Simulation summary

We ran r2SCAN+rVV10 on the etch step (*O)SiCl3 + Cl2(g) → *OCl + SiCl4(g) (Cl2 breaking the last Si-O back bond; once the site has reacted with 2 HCl) on chlorine-covered α-cristobalite SiO2(101) at 4.9 Cl atoms/nm² (in-plane cell area of 1.63 nm²) and found that its calculated thin-slab energy gap before the reaction step, taking surface states into account is 6.56 eV and its calculated gap between the highest occupied and lowest unoccupied levels of the thin slab, surface states included, after the step and loss of any gaseous product is 4.05 eV.